silver indium gallium selenide (Ag2InGaSe4) [I-4]; DD-r²SCANH with spin-orbit coupling; DD-r²SCANH direct–fundamental gap difference Eg,dir − Eg: 0.00 eV
NaCa2IO6 [P21/c]; DD-r²SCANH with spin-orbit coupling; DD-r²SCANH direct–fundamental gap difference Eg,dir − Eg: 0.14 eV
silver copper gallium selenide (AgCuGa2Se4) [I-4]; DD-r²SCANH with spin-orbit coupling; DD-r²SCANH direct–fundamental gap difference Eg,dir − Eg: 0.00 eV
InB3O6 [C2]; DD-r²SCANH with spin-orbit coupling; DD-r²SCANH direct–fundamental gap difference Eg,dir − Eg: 0.35 eV